- Ge2 Hf1 O8 Zr1 [I-4]: LAK (remark: doubtful: it includes the strain energy of another functional's geometry) ΔH<sub>f</sub> -2.92 eV per atom
- Hf1 O8 Si1 Zr2 [Cm]: SCAN (remark: doubtful: it includes the strain energy of another functional's geometry) ΔH<sub>f</sub> -3.49 eV per atom
- zinc blende ZnO: PBE+D3(BJ) ΔH<sub>f</sub> -1.45 eV per atom; vs measured: ZnO (wurtzite, P63mc): formation enthalpy -350.5 kJ/mol (298.15 K)
- Co1 Ru1 [R-3m]: vdW-DF (remark: not the ground state; doubtful: it includes the strain energy of another functional's geometry) ΔH<sub>f</sub> 0.25 eV per atom
- Bi1 Li1 O2 [P4mm]: GGA-PBE (remark: doubtful: it includes the strain energy of another functional's geometry) ΔH<sub>f</sub> -1.39 eV per atom
- Ba1 Sr1 Te6 Zr2 [P-6m2]: GGA-PBE ΔH<sub>f</sub> -1.10 eV per atom
- Ag1 Hf2 Sb3 [P-4m2]: r2SCAN meta-GGA ΔH<sub>f</sub> -0.38 eV per atom
- Ba1 O6 Ru2 Sr1 [Fm-3m]: GGA-PBEsol ΔH<sub>f</sub> -1.88 eV per atom
- C1 N3 Ti4 [Pmmm]: GGA-PBE (remark: doubtful: it includes the strain energy of another functional's geometry) ΔH<sub>f</sub> -1.52 eV per atom
- Mo1 Se4 Ta1 [P-6m2]: DFT-LDA (remark: doubtful: it includes the strain energy of another functional's geometry) ΔH<sub>f</sub> -0.77 eV per atom
- Co1 Cu1 Zr2 [Pm]: TPSS (remark: doubtful: it includes the strain energy of another functional's geometry) ΔH<sub>f</sub> -0.22 eV per atom
- Ba2 O6 Sn1 Zr1 [Fm-3m]: GGA-PBEsol ΔH<sub>f</sub> -2.91 eV per atom